formula, symmetry, method, remark, volume per atom [Å³/atom]
HgIn4Sb4Se, "Cm, #8", PET-OMat-S (machine-learned potential), doubtful, 35.6